DFT results

LaTlS2 in R-3m | MACE-MPA-0 (machine-learned potential) | shear modulus (VRH average): 20.03 GPa | modulus of elasticity (Hill average): 51.31 GPa | C$_{11}$: 74.37 GPa | C$_{12}$: 24.35 GPa | C$_{13}$: 25.53 GPa | C$_{33}$: 55.23 GPa
S$_3$Y$_2$ in P2$_1$/m, #11, on the lattice of Bi2S3 | PBEsol | shear modulus (VRH average): 18.53 GPa | modulus of elasticity (Hill average): 42.99 GPa | polycrystalline Poisson's ratio ν (Hill average): 0.160 | polycrystalline longitudinal sound velocity: 3.760 km/s | isotropic aggregate V$_S$: 2.392 km/s